Computed values

| Formula | Space group | Case | Method | Remark | Result |
|---|---|---|---|---|---|
| Hf3ZrN4 | Imm2 | (100) surface, 4.7 Å film | PBE | doubtful: it includes the strain energy of another functional's geometry | surface energy per unit area 2.73 J/m² |
| In | Im-3m | (001) surface, 13.3 Å film | r2SCAN | - | electronic DOS in a window of about ±0.2 eV centered on the Fermi energy 0.602 states/eV per atom |
| NaTiNBr | R3m | - | PBE | - | electronic DOS in a window of about ±0.4 eV centered on the Fermi energy 0.434 states/eV per atom; spin polarisation near the Fermi level 41.51 %; largest on-site spin moment 0.644 μ_B |
| HfZrC2 | R-3m | (10-10) surface, 5.7 Å film | r2SCAN | - | work function φ 3.95 eV |